DFT results

Crystal, Symmetry, Theory, Result
Na2LiNpS4, P2/m, DFT-r2SCAN, b-axis hole effective mass 2.3 m0
CsCuZnTe2, Cmme, r²SCAN+rVV10, b-axis hole effective mass 0.59 m0; c-axis hole effective mass 1.2 m0; hole effective mass along [100] 1.7 m0
K2Zn2AsP, P-6m2, r²SCAN+rVV10, hole effective mass m_h* in the (001) plane 0.29 m0
strontium aluminum osmium oxide SrAlOsO6, P312, DFT-r2SCAN, hole effective mass m_h* in the (001) plane 3.0 m0; c-axis hole effective mass 4.7 m0
bismuth gallium aluminum oxide BiGaAl2O6, C2/c, DFT-r2SCAN, effective hole mass along a direction 4° from the a axis 2.6 m0; b-axis hole effective mass 4.4 m0; hole effective mass at 4° from the normal to the ab plane 6.3 m0
K2ZnGeTe4, I-42m, r²SCAN+rVV10, hole effective mass m_h* in the (001) plane 0.58 m0; c-axis hole effective mass 0.86 m0
I-gold(I) bromide, I4_1/amd, r²SCAN+rVV10, hole effective mass m_h* in the (001) plane 2.8 m0; c-axis hole effective mass 0.28 m0
C14H8Cl2CuO4, P2_1/c, r²SCAN+rVV10, b-axis hole effective mass 2.9 m0; hole effective mass at 15° from [10−1] 11 m0